According to HSE06 ΔSCF on r2SCAN+rVV10 geometries, a surface O atom (bonded to H and Si, and to Hf of the adsorbate; donating an H bond to O; level with the adsorbate-free surface's top heavy atom) beside the adsorbed product of the step O-HfCl3* + H2Se → O-HfCl2(SeH)* + HCl (earlier: HfCl4 binds at O-H and loses Cl as HCl) on (101) surface of α-cristobalite SiO₂ with a single-silanol density of 4.9 nm⁻² (coverage 0.61 per nm²) (remark: its lab check passed, but had no case like this; the product may have lower forms) has a binding energy Eb of the oxygen 1s level with respect to the vacuum level of the surface without adsorbates (calibrated to one measured line) of 539.44 eV and an O 1s core-level shift with respect to the substrate line of 1.49 eV.